{"compound": "TaSnS4", "system": "sheet, on the lattice of TaSnSe4", "method": "PBEsol", "mean distance to the nearest neighbour [Å]": 2.495, "height between the outermost atoms [Å]": 2.750, "mean distance from the S site to its 3 nearest neighbours [Å]": 2.567}
{"compound": "quartz (SiO2)", "space_group": "P3_221, No. 154", "system": "+2% (0001) biaxial strain, out-of-plane dimension fixed", "method": "PBEsol", "mean distance to the nearest neighbour [Å]": 1.622, "shortest distance from Si to its first shell of neighbours [Å]": 1.622, "longest distance from Si to its first shell of neighbours [Å]": 1.624}
{"compound": "SbVAs2Cl2", "space_group": "P3m1, No. 156", "system": "lattice fixed to that of SbNbAs2Cl2", "method": "PBE+D3(BJ)", "mean distance to the nearest neighbour [Å]": 2.661, "mean distance from the V site to its 6 nearest neighbours [Å]": 2.524}
{"compound": "SnGeSi4O12", "space_group": "C2, No. 5", "system": "+2% (001) biaxial strain, out-of-plane dimension fixed", "method": "PBE", "mean distance to the nearest neighbour [Å]": 1.657, "shortest distance from Si to its first shell of neighbours [Å]": 1.625, "longest distance from Si to its first shell of neighbours [Å]": 1.649}